First-principles data

Crystal & Theory & Remark & Result \\
\hline
amorphous Ti43Nb29Si28 oxide & r2SCAN+rVV10 & a learned potential made the glass & mass density (ρ) 3.631 g/cc; Young's modulus E 85.5 GPa; average cation coordination number 5.07; average bond length d$_{avg}$ 1.864 Å; ΔE$_f$ -3.04 eV/atom \\
amorphous Sb20Sn15Se65 & r2SCAN+rVV10 & a learned potential made the glass & mass density (ρ) 5.150 g/cc; Young's modulus E 20.7 GPa; average bond length d$_{avg}$ 2.640 Å; ΔE$_f$ -0.228 eV/atom \\
a-Al$_{19.5}$Si$_{13.3}$Ta$_{3.2}$O$_{64}$ & a learned potential & - & mass density (ρ) 3.106 g/cc; total atomic number density 74.51 atoms/nm³; average cation coordination number 4.297 \\
amorphous Fe63B20P10Ga7 & DFT-r2SCAN & a learned potential made the glass & mass density (ρ) 7.021 g/cc; average number of nearest neighbors per atom 11.7; average bond length d$_{avg}$ 2.462 Å; ΔE$_f$ -0.0598 eV/atom \\
amorphous Al59Sr29Hf12 oxide & r2SCAN+rVV10 & a learned potential made the glass & mass density (ρ) 4.393 g/cc; Young's modulus E 103 GPa; average cation coordination number 5.24; average bond length d$_{avg}$ 2.142 Å; ΔE$_f$ -3.34 eV/atom \\
amorphous Si59Na24Ba17 oxide & r2SCAN+rVV10 & a learned potential made the glass & mass density (ρ) 3.066 g/cc; Young's modulus E 53.7 GPa; average cation coordination number 4.79; average bond length d$_{avg}$ 2.116 Å; ΔE$_f$ -2.93 eV/atom \\
a-Sr$_{19.9}$Al$_{14.4}$Hf$_{8.1}$O$_{57.6}$ & r2SCAN+rVV10 & a learned potential made the glass & mass density (ρ) 5.019 g/cc; Young's modulus E 78.0 GPa; average cation coordination number 5.50; average bond length d$_{avg}$ 2.273 Å; ΔE$_f$ -3.33 eV/atom \\
a-Ba$_{15.7}$Si$_{14.1}$Al$_{10.5}$O$_{59.7}$ & r2SCAN+rVV10 & a learned potential made the glass & mass density (ρ) 3.966 g/cc; Young's modulus E 60.7 GPa; average cation coordination number 5.33; average bond length d$_{avg}$ 2.281 Å; ΔE$_f$ -3.22 eV/atom \\
amorphous Ga24Sb18Se33Te25 & r2SCAN+rVV10 & a learned potential made the glass & mass density (ρ) 5.197 g/cc; Young's modulus E 26.3 GPa; average number of nearest neighbors per atom 2.95; average bond length d$_{avg}$ 2.611 Å; ΔE$_f$ -0.330 eV/atom \\
a-Si$_{27.8}$Mg$_{5.1}$Sr$_{3.2}$O$_{63.9}$ & r2SCAN+rVV10 & a learned potential made the glass & mass density (ρ) 2.563 g/cc; Young's modulus E 65.1 GPa; average cation coordination number 4.30; average bond length d$_{avg}$ 1.824 Å; ΔE$_f$ -3.00 eV/atom \\
a-Hf$_{14}$La$_{10.8}$Ti$_{6.5}$Sc$_{4.7}$O$_{64.1}$ & r2SCAN+rVV10 & a learned potential made the glass & mass density (ρ) 6.772 g/cc; Young's modulus E 118 GPa; average cation coordination number 6.31; average bond length d$_{avg}$ 2.210 Å; ΔE$_f$ -3.70 eV/atom \\
a-Zr$_{19.9}$Ta$_{7.7}$Hf$_{4.5}$O$_{67.9}$ & r2SCAN+rVV10 & a learned potential made the glass & mass density (ρ) 6.802 g/cc; Young's modulus E 121 GPa; average cation coordination number 6.41; average bond length d$_{avg}$ 2.098 Å; ΔE$_f$ -3.50 eV/atom \\
a-La$_{21.7}$Al$_3$Te$_{12.7}$O$_{62.5}$ & r2SCAN+rVV10 & a learned potential made the glass & mass density (ρ) 5.709 g/cc; Young's modulus E 61.3 GPa; average cation coordination number 5.64; average bond length d$_{avg}$ 2.328 Å; ΔE$_f$ -2.75 eV/atom \\
amorphous Hf67Si33 oxide & r2SCAN+rVV10 & a learned potential made the glass & mass density (ρ) 6.951 g/cc; Young's modulus E 102 GPa; average cation coordination number 5.39; average bond length d$_{avg}$ 1.982 Å; ΔE$_f$ -3.44 eV/atom \\
a-Hf$_{29.7}$Al$_{2.4}$Si$_{1.7}$O$_{66.3}$ & r2SCAN+rVV10 & a learned potential made the glass & mass density (ρ) 8.718 g/cc; Young's modulus E 137 GPa; average cation coordination number 6.10; average bond length d$_{avg}$ 2.069 Å; ΔE$_f$ -3.65 eV/atom \\
amorphous Ge28Sb12Si8Te52 & r2SCAN+rVV10 & a learned potential made the glass & mass density (ρ) 5.319 g/cc; Young's modulus E 23.8 GPa; average number of nearest neighbors per atom 2.87; average bond length d$_{avg}$ 2.700 Å; ΔE$_f$ 0.0536 eV/atom \\
a-GeSbS (atomic ratio Ge:Sb:S = 26:38:36) & r2SCAN+rVV10 & a learned potential made the glass & mass density (ρ) 4.670 g/cc; Young's modulus E 33.5 GPa; average number of nearest neighbors per atom 2.95; average bond length d$_{avg}$ 2.556 Å; ΔE$_f$ -0.0701 eV/atom \\
a-Zr$_{16.3}$Ti$_{10.7}$Hf$_{3.8}$Mg$_{3.8}$O$_{65.4}$ & r2SCAN+rVV10 & a learned potential made the glass & mass density (ρ) 5.351 g/cc; Young's modulus E 138 GPa; average cation coordination number 6.18; average bond length d$_{avg}$ 2.072 Å; ΔE$_f$ -3.51 eV/atom \\
FeNiB amorphous alloy (atomic ratio Fe:Ni:B = 72:14:14) & DFT-r2SCAN & a learned potential made the glass & mass density (ρ) 7.582 g/cc; average number of nearest neighbors per atom 12.4; average bond length d$_{avg}$ 2.503 Å; ΔE$_f$ 0.0490 eV/atom \\
a-Hf$_{21.2}$La$_{12.1}$Sc$_{8.3}$O$_{29.2}$N$_{29.2}$ & r2SCAN+rVV10 & a learned potential made the glass & mass density (ρ) 7.700 g/cc; Young's modulus E 122 GPa; average cation coordination number 5.79; average bond length d$_{avg}$ 2.261 Å; ΔE$_f$ -2.70 eV/atom \\
a-La$_{17.7}$Ta$_{9.7}$Ti$_{7.3}$O$_{65.3}$ & r2SCAN+rVV10 & a learned potential made the glass & mass density (ρ) 6.427 g/cc; Young's modulus E 86.4 GPa; average cation coordination number 6.45; average bond length d$_{avg}$ 2.279 Å; ΔE$_f$ -3.52 eV/atom \\
FeYGaB amorphous alloy (atomic ratio Fe:Y:Ga:B = 59:14:7:20) & DFT-r2SCAN & a learned potential made the glass & mass density (ρ) 6.512 g/cc; average number of nearest neighbors per atom 11.5; average bond length d$_{avg}$ 2.621 Å; ΔE$_f$ -0.0270 eV/atom \\
FeMoP amorphous alloy (atomic ratio Fe:Mo:P = 69:7:24) & DFT-r2SCAN & a learned potential made the glass & mass density (ρ) 7.242 g/cc; average number of nearest neighbors per atom 12.1; average bond length d$_{avg}$ 2.572 Å; ΔE$_f$ -0.129 eV/atom \\
a-GeSiAsSe (atomic ratio Ge:Si:As:Se = 30:10:11:49) & a learned potential & - & mass density (ρ) 4.214 g/cc; total atomic number density 35.48 atoms/nm³; average number of nearest neighbors per atom 2.912 \\
amorphous Si95Mg5 oxide & r2SCAN+rVV10 & a learned potential made the glass & mass density (ρ) 2.243 g/cc; Young's modulus E 72.4 GPa; average cation coordination number 4.00; average bond length d$_{avg}$ 1.640 Å; ΔE$_f$ -2.97 eV/atom \\
a-GeTe (atomic ratio Ge:Te = 11:89) & r2SCAN+rVV10 & a learned potential made the glass & mass density (ρ) 5.617 g/cc; Young's modulus E 19.0 GPa; average number of nearest neighbors per atom 2.41; ΔE$_f$ 0.106 eV/atom \\
a-GeTeSe (atomic ratio Ge:Te:Se = 44:45:11) & r2SCAN+rVV10 & a learned potential made the glass & mass density (ρ) 5.310 g/cc; Young's modulus E 25.8 GPa; average number of nearest neighbors per atom 2.87; average bond length d$_{avg}$ 2.651 Å; ΔE$_f$ 0.0160 eV/atom \\
a-GeTeSe (atomic ratio Ge:Te:Se = 5:27:68) & r2SCAN+rVV10 & a learned potential made the glass & mass density (ρ) 4.709 g/cc; Young's modulus E 14.1 GPa; average number of nearest neighbors per atom 2.19; average bond length d$_{avg}$ 2.498 Å; ΔE$_f$ 0.0583 eV/atom \\
amorphous Hf62Si38 oxynitride with 20% N & r2SCAN+rVV10 & a learned potential made the glass & mass density (ρ) 7.033 g/cc; Young's modulus E 129 GPa; average cation coordination number 5.32; average bond length d$_{avg}$ 1.992 Å; ΔE$_f$ -2.97 eV/atom \\
amorphous Ti46Nb30Ge24 oxide & r2SCAN+rVV10 & a learned potential made the glass & mass density (ρ) 4.069 g/cc; Young's modulus E 85.1 GPa; average cation coordination number 5.21; average bond length d$_{avg}$ 1.905 Å; ΔE$_f$ -2.77 eV/atom \\
a-In$_{31.6}$Ga$_{5.2}$Al$_{3.2}$O$_{60}$ & r2SCAN+rVV10 & a learned potential made the glass & mass density (ρ) 6.509 g/cc; Young's modulus E 112 GPa; average cation coordination number 5.49; average bond length d$_{avg}$ 2.114 Å; ΔE$_f$ -1.92 eV/atom \\
a-Zn$_{24.3}$Ge$_{11.1}$Al$_{7.2}$O$_{57.4}$ & r2SCAN+rVV10 & a learned potential made the glass & mass density (ρ) 4.740 g/cc; Young's modulus E 88.2 GPa; average cation coordination number 4.34; average bond length d$_{avg}$ 1.903 Å; ΔE$_f$ -1.93 eV/atom \\